According to r²SCANh, cubic Na2O (sodium oxide) (No. 225) has a magnetic moment per atom of 0.00 μB/atom.
At the HSE level, Zn3MoN4 (Pmn21) shows a magnetic moment per atom of 0.00 μB/atom.